formula, space group, case, theory, remark, result
KGeAsBr2, P-6m2, at 1.5 GPa, revPBE, -, density of states within about 0.2 eV of the Fermi energy 1.231 states/eV per atom
YNbSe4, P-4m2, -, LDA, doubtful, density of states within about 0.2 eV of the Fermi energy 0.247 states/eV per atom
TiN (titanium(III) nitride), -, -, r2SCAN+rVV10, -, density of states within about 0.2 eV of the Fermi energy 0.409 states/eV per atom; avg. Fermi velocity vF 7.271 10⁵ m/s
hexagonal Ag2La, P6/mmm, -, rev-vdW-DF2, -, density of states within about 0.2 eV of the Fermi energy 0.908 states/eV per atom; avg. Fermi velocity vF 4.188 10⁵ m/s